DFT results

According to DD-PBE0 on HSE06 geometries, a vacancy of Ge next to a vacancy of Si in zinc-blende SiGe (F-43m) (an ordered alloy, charge -3, spin 1/2, about C1 symmetry, nucleus: Ge with 3 Si at 2.42 to 2.44 Å, with the most spin) (remark: sensitive to the k-mesh; the isotropic part lacks core polarization) has an isotropic ⁷³Ge hyperfine constant of -160 MHz and a uniaxial part (A∥ − A_iso)/2 of the Ge-73 hyperfine tensor of -9.07 MHz.